Calculated properties

Q: What does optB88-vdW//rev-vdW-DF2 give for the reaction HCOOH* → CHOH* + O* on Ir(111) precovered with 7.8 Cl per nm² (1.03 nm² cell) (remark: the same calculation in rev-vdW-DF2 missed its lab check on clean surfaces' barriers; the layer rearranges into a higher form than its reference, and a lower one may exist; the search may have missed a lower arrangement of the layer; it binds differently on the clean surface)?
A: The energy of the transition state less that on the clean surface, both relative to the gas is 1.08 eV.

Task: estimate the optB88-vdW//rev-vdW-DF2 result for the dissociation of adsorbed N₂O into adsorbed NO and N on CH₂CHCH₂-precovered Mo(110) (2.7 CH₂CHCH₂ per nm²) (lateral cell area: 1.12 nm²) (remark: the same calculation in rev-vdW-DF2 missed its lab check on clean surfaces' barriers; the clean surface's value is doubtful).
Answer: energy of the transition state less that on the clean surface, both relative to the gas -0.28 eV

Q: What does RPBE//rev-vdW-DF2 give for the reaction Ni(dmap)2* → Ni(CH3N(CH3)CHCH(CH3)O)(dmap)* + H* on Ni/Si-terminated NiSi(111) precovered with 7.8 Ni per nm² (1.54 nm² cell, dmap: 1-dimethylamino-2-propoxide) (remark: the clean surface was searched harder than the layer; it binds differently on the clean surface)?
A: The energy of the transition state less that on the clean surface, both relative to the gas is 1.09 eV.

Q: What does RPBE//rev-vdW-DF2 give for the reaction HCl* → Cl* + H* on Ni-terminated δ-Ni2Si(100) (axes b < a < c) precovered with 2.9 PF3 per nm² (lateral cell area: 1.05 nm²) (remark: the clean surface's value is doubtful)?
A: The energy of the transition state less that on the clean surface, both relative to the gas is 0.25 eV.

Q: What does optB88-vdW//rev-vdW-DF2 give for the reaction IrF6* → IrF5* + F* on Al/Ir-terminated IrAl(110) precovered with 7.8 H per nm² (1.02 nm² cell) (remark: the same calculation in rev-vdW-DF2 missed its lab check on clean surfaces' barriers; the layer rearranges into a higher form than its reference, and a lower one may exist; the clean surface's value is doubtful)?
A: The energy of the transition state less that on the clean surface, both relative to the gas is -0.02 eV.

Q: What does rev-vdW-DF2 give for the reaction Mo((CH3)3CN)2(N(CH3)2)2* → Mo(CH3C(CH2)(CH3)N)((CH3)3CN)(N(CH3)2)2* + H* on Si-terminated tetragonal MoSi2(112) precovered with 2.4 N(CH3)2 per nm² (lateral cell area: 1.65 nm²) (remark: this method missed its lab check on clean surfaces' barriers; the layer rearranges into a higher form than its reference, and a lower one may exist; the clean surface was searched harder than the layer; it binds differently on the clean surface)?
A: The energy of the transition state less that on the clean surface, both relative to the gas is 0.78 eV.

Q: What does optB88-vdW//rev-vdW-DF2 give for the reaction SiH3Cl* → SiH2Cl* + H* on Si-terminated NiSi2(111) precovered with 15.6 Ni per nm² (1.15 nm² cell) (remark: the same calculation in rev-vdW-DF2 missed its lab check on clean surfaces' barriers; it binds differently on the clean surface)?
A: The energy of the transition state less that on the clean surface, both relative to the gas is -1.65 eV.

Q: What does optB88-vdW//rev-vdW-DF2 give for the reaction AlH(CH3)2* → Al(CH3)2* + H* on Al-terminated RuAl(100) precovered with 2.5 (EtCp) per nm² (1.61 nm² cell) (remark: the same calculation in rev-vdW-DF2 missed its lab check on clean surfaces' barriers; the layer rearranges into a higher form than its reference, and a lower one may exist; the search may have missed a lower arrangement of the layer; the clean surface's cell may differ in width)?
A: The energy of the transition state less that on the clean surface, both relative to the gas is 1.14 eV.

Task: estimate the r²SCAN+rVV10//rev-vdW-DF2 result for the elementary step Co(CH₂CHCH₂)(CO)₃* → Co(CO)₃* + CH₂CHCH₂* over the Si termination of CoSi₂(111) in the presence of preadsorbed cobalt (6.1 atoms/nm²) (lateral cell area: 1.49 nm²) (remark: the same calculation in rev-vdW-DF2 missed its lab check on clean surfaces' barriers; the barrier may be far too high, as the path may not begin at the reactant's lowest pose; may include the slab's own magnetism; a lower path, on which other bonds change too, may exist; only an estimate, as no saddle converged; it binds differently on the clean surface; the clean surface's value is doubtful).
Answer: energy of the transition state less that on the clean surface, both relative to the gas -1.96 eV

Task: estimate the r²SCAN+rVV10//rev-vdW-DF2 result for the reaction Si2Cl6* → 2 SiCl3* on Si-terminated PtSi(011) (axes b < a < c) precovered with 15.8 Si per nm² (lateral cell area: 1.58 nm²) (remark: the same calculation in rev-vdW-DF2 missed its lab check on clean surfaces' barriers; the search may have missed a lower arrangement of the layer; DFT didn't follow the whole path; the clean surface's value is doubtful; it binds differently on the clean surface).
Answer: energy of the transition state less that on the clean surface, both relative to the gas 0.41 eV

Q: What does r²SCAN+rVV10//rev-vdW-DF2 give for CH₃CH₂I* dissociating to CH₃CHI* + H* on Ru(0001) at 3.1 Me-amd/nm² (1.59 nm² cell, Me-amd: N,N'-dimethylacetamidinate) (remark: the same calculation in rev-vdW-DF2 missed its lab check on clean surfaces' barriers; the barrier may be too high, as the path starts above the reactants' lowest state; the clean surface's cell may differ in width; the clean surface's value is doubtful; further bonds break past the saddle)?
A: The energy of the transition state less that on the clean surface, both relative to the gas is 2.42 eV.

Task: estimate the r²SCAN+rVV10//rev-vdW-DF2 result for Al(CH₃)₂Cl* → Al(CH₃)Cl* + CH₃* on Al-terminated θ-CuAl₂(001) with 6.8 preadsorbed I atoms per nm² (lateral cell area: 1.46 nm²) (remark: the same calculation in rev-vdW-DF2 missed its lab check on clean surfaces' barriers; the saddle has no imaginary mode on a rigid slab; the surface itself rearranges; the layer rearranges into a higher form than its reference, and a lower one may exist; it binds differently on the clean surface).
Answer: energy of the transition state less that on the clean surface, both relative to the gas 1.83 eV

Q: What does r²SCAN+rVV10//rev-vdW-DF2 give for the reaction Rh(C2H4)2(acac)* + O* → Rh(CH3C(O)CHC(CH2)O)(C2H4)2* + OH* on Rh(211) precovered with 7.9 O per nm² (1.78 nm² cell, acac: acetylacetonate) (remark: the same calculation in rev-vdW-DF2 missed its lab check on clean surfaces' barriers; the barrier may be too high, as the path starts above the reactants' lowest state; the slab's lower magnetic state isn't used; it binds differently on the clean surface; the clean surface's cell may differ in width)?
A: The energy of the transition state less that on the clean surface, both relative to the gas is 2.29 eV.

Q: What does rev-vdW-DF2 give for the reaction Ti(N(CH3)2)2Cl2* → Ti(N(CH3)2)Cl2* + N(CH3)2* on Al-terminated γ-TiAl(110) precovered with 3.7 N(CH3)2 per nm² (lateral cell area: 1.37 nm²) (remark: this method missed its lab check on clean surfaces' barriers; the layer rearranges into a higher form than its reference, and a lower one may exist; it binds differently on the clean surface)?
A: The energy of the transition state less that on the clean surface, both relative to the gas is 3.62 eV.

Q: What does optB88-vdW//rev-vdW-DF2 give for the reaction H2* → 2 H* on Al/Co-terminated CoAl(110) precovered with 3.3 N(CH3)2 per nm² (0.91 nm² cell) (remark: the same calculation in rev-vdW-DF2 missed its lab check on clean surfaces' barriers; the saddle is mainly another motion than the bond's breaking; the clean surface's value is doubtful)?
A: The energy of the transition state less that on the clean surface, both relative to the gas is 0.01 eV.

Task: estimate the optB88-vdW//rev-vdW-DF2 result for Rh(CH₂CHCH₂)(CO)₂* → Rh(CH₂CHCH)(CO)₂* + H* on the Si-terminated MnP-type RhSi(011) surface (b < a < c setting) with 12.6 Si nm⁻² preadsorbed (lateral cell area: 1.58 nm²) (remark: the same calculation in rev-vdW-DF2 missed its lab check on clean surfaces' barriers; the surface itself rearranges; the search may have missed a lower arrangement of the layer; it binds differently on the clean surface).
Answer: energy of the transition state less that on the clean surface, both relative to the gas 0.58 eV